DFT results

DFT-LDA predicts that the (10$\bar{1}$0) surface plane of wurtzite indium nitride in P6$_3$mc, no. 186 (6.1 Å slab) (remark: doubtful: it includes the strain energy of another functional's geometry) has a surface energy per unit area of 1.39 J/m².
SevenNet-l3i5 (machine-learned potential) predicts that the (100) surface of BaTa2O6 in Pbam (6.1 Å film) has a surface energy per unit area of 0.78 J/m².
MACE-MPA-0 (machine-learned potential) gives the (11$\bar{2}$0) surface plane of CoPd in R$\bar{3}$m, no. 166 (5.4 Å slab) a surface energy per unit area of 1.67 J/m².
MACE-MPA-0 (machine-learned potential) predicts that the (010) surface plane of PtPdSi$_2$ in Pmc2$_1$, no. 26 (6.0 Å slab) has a surface energy per unit area of 1.70 J/m².
GGA-PBE gives the (11$\bar{2}$0) surface plane of InAlN$_2$ in P3m1, no. 156 (10.0 Å slab) a surface energy per unit area of 1.26 J/m².
DFT-LDA gives the (0001) surface plane of beta-silicon nitride in P6$_3$/m, no. 176 (4.4 Å slab) (remark: doubtful: it includes the strain energy of another functional's geometry) a surface energy per unit area of 3.27 J/m². Measurements on Si3N4 (phase not stated) find a mean surface energy of 1.8 J/m² (clean powder).
MACE-MPA-0 (machine-learned potential) predicts that the (0001) surface plane of A-cerium(III) oxide (11.9 Å slab) has a surface energy per unit area of 0.65 J/m².
PW91 gives the (110) surface plane of HfTiSi$_4$ in F222, no. 22 (4.3 Å slab) (remark: doubtful: it includes the strain energy of another functional's geometry) a surface energy per unit area of 1.78 J/m².
SevenNet-0 (machine-learned potential) predicts that the (100) surface plane of anatase titanium dioxide in I4$_1$/amd, no. 141 (7.5 Å slab) has a surface energy per unit area of 0.50 J/m². In the lab, TiO2 (anatase, I41/amd) shows a mean surface energy of 0.74 J/m² (anhydrous surface).
DFT-LDA gives the (100) surface plane of GaAlN$_2$ in P$\bar{4}$m2, no. 115 (7.9 Å slab) (remark: doubtful: it includes the strain energy of another functional's geometry) a surface energy per unit area of 2.34 J/m².
GGA-PBE gives the (111) surface plane of fcc iridium in Fm$\bar{3}$m, no. 225 (6.7 Å slab) a surface energy per unit area of 2.28 J/m².
EAM (force field) gives the (110) surface plane of β′-MgAg (13.9 Å slab) a surface energy per unit area of 0.53 J/m².